Computed values

Compound, Space group, Case, Functional, Remark, Result
gaseous PtO(OH)⁻, -, "triplet, anion of: hydroxooxoplatinum", r²SCAN-D4//ωB97X-D3(BJ), "the singlet is spin-contaminated, so the true gap is probably about twice this", electronic energy of the singlet relative to the triplet 0.28 eV
wurtzite GaN, P6₃mc, "pair made of a substitutional Sc impurity at the Ga site and a N monovacancy, spin magnetic moments of 0 and 1 μB in charge states +3 and +2, respectively, metastable in charge state +3", HISS, the pair isn't bound at some charges, mass-weighted displacement ΔQ between the charge states (+3/+2) 3.31 amu^½ Å; largest displacement of an atom between the charge states (+3/+2) 0.22 Å
bare Ta(110) substrate, -, "ordered monolayer of the carboxylic acid C5H10O2 (R-COOH → RCOO* + ½ H2, R = butyl), coverage 4.35 molecules nm⁻², 1 per surface cell", r²SCAN+rVV10 on rev-vdW-DF2 geometries, not checked against measurements, work function of the uncoated surface 5.01 eV
gas-phase ion-pair formation e⁻ + Rh(EtCp)(C2H4) → Rh(C2H4)⁺ + EtCp⁻ + e⁻, -, -, r²SCAN-D4//ωB97X-D3(BJ), not checked against measurements, thermochemical threshold energy at 0 K 8.89 eV
β-Si3N4(0001) with 6.0 NH2 and 6.0 NH per nm², -, "O atom (bonded to N of the surface; accepting 2 H bonds from N) of adsorbed atomic O, coverage 0.67 per nm²", HSE06 ΔSCF on r²SCAN+rVV10 geometries, "not checked against measurements; at best metastable, as a reacted form is lower", core-level O 1s binding-energy shift (relative to O bonded to 2 H in gaseous H2O) -5.38 eV
gas-phase dissociative electron attachment e⁻ + tBuNH2 → NHtBu⁻ + H, -, parent molecule: tert-butylamine, r²SCAN-D4//ωB97X-D3(BJ), not checked against measurements, thermochemical threshold energy at 0 K 3.41 eV
rutile GeO₂, P4₂/mnm, "substitutional F impurity at the O site, charge +1, atom: Ge with 5 O at 1.81 to 1.88 Å and 1 F at 2.02 Å, 2.0 Å from the defect", r²SCAN ΔSCF, such values missed their lab check, core-level Ge 2p binding-energy shift (relative to the perfect crystal) 0.73 eV; initial-state part of the Ge 2p shift (relative to the perfect crystal) 0.72 eV; final-state (screening) part of the Ge 2p shift (relative to the perfect crystal) 0.01 eV
Cu in place of one Al atom 2.8 Å below the Al-terminated RuAl(100) surface, -, -, RPBE on rescaled rev-vdW-DF2 geometries, the same calculation in rev-vdW-DF2 missed its lab check on pure metals, "substitution energy (Cu taken from solid Cu, Al returned to solid Al) 2.07 eV; segregation energy (from the like site 5.8 Å deep, negative if this site is favored) -0.23 eV"